First-principles data

Crystal & Space group & Functional & Result \\
\hline
MgGa$_{2}$S$_{4}$ & #121 & r2SCAN meta-GGA & elastic stiffness C11 72.9 GPa; elastic stiffness C12 55.2 GPa; elastic stiffness C13 29.2 GPa; elastic stiffness C33 63.0 GPa; elastic stiffness C44 26.0 GPa; elastic stiffness C66 54.4 GPa \\
La5Au4Ga & P4/mmm & r2SCAN meta-GGA & elastic stiffness C11 93.8 GPa; elastic stiffness C12 53.3 GPa; elastic stiffness C13 56.3 GPa; elastic stiffness C33 91.8 GPa; elastic stiffness C44 21.2 GPa; elastic stiffness C66 24.7 GPa \\
Ca$_{6}$Bi$_{2}$AsP & #14 & r2SCAN+rVV10 & elastic stiffness C11 59.3 GPa; elastic stiffness C12 32.6 GPa; elastic stiffness C13 24.2 GPa; elastic stiffness C22 69.5 GPa; elastic stiffness C23 25.5 GPa; elastic stiffness C33 68.0 GPa \\
Sc$_{2}$NiPtC & #123 & r2SCAN meta-GGA & elastic stiffness C11 257 GPa; elastic stiffness C12 66.3 GPa; elastic stiffness C13 94.4 GPa; elastic stiffness C33 364 GPa; elastic stiffness C44 50.0 GPa; elastic stiffness C66 63.6 GPa \\
CaRh$_{2}$B$_{2}$ & #70 & r2SCAN meta-GGA & elastic stiffness C44 61.6 GPa; elastic stiffness C55 74.3 GPa; elastic stiffness C66 76.4 GPa \\
Lu$_{2}$GeO$_{5}$ & #15 & r2SCAN meta-GGA & elastic stiffness C46 15.0 GPa \\
Nb$_{6}$RhPd & #200 & r2SCAN meta-GGA & elastic stiffness C11 373 GPa; elastic stiffness C12 120 GPa; elastic stiffness C44 63.8 GPa \\
Zr$_{3}$Ag$_{4}$ & #139 & r2SCAN meta-GGA & elastic stiffness C11 150 GPa; elastic stiffness C12 107 GPa; elastic stiffness C13 95.1 GPa; elastic stiffness C33 166 GPa; elastic stiffness C44 66.5 GPa; elastic stiffness C66 79.3 GPa \\
Y$_{2}$ZnIn$_{2}$ & #12 & r2SCAN meta-GGA & elastic stiffness C44 57.2 GPa; elastic stiffness C55 39.4 GPa; elastic stiffness C66 41.0 GPa; elastic stiffness C15 5.2 GPa; elastic stiffness C25 2.0 GPa; elastic stiffness C35 0.5 GPa \\
MoCr$_{2}$Si$_{6}$ & #21 & r2SCAN meta-GGA & elastic stiffness C44 157 GPa; elastic stiffness C55 164 GPa; elastic stiffness C66 180 GPa \\
C$_{7}$H$_{2}$BrF$_{4}$NO & #2 & r2SCAN+rVV10 & elastic stiffness C45 -0.8 GPa; elastic stiffness C46 -0.2 GPa; elastic stiffness C56 2.6 GPa \\
CaLaAgFeO$_{6}$ & #7 & r2SCAN+U & elastic stiffness C11 168 GPa; elastic stiffness C12 62.2 GPa; elastic stiffness C13 96.8 GPa; elastic stiffness C22 98.4 GPa; elastic stiffness C23 101 GPa; elastic stiffness C33 248 GPa \\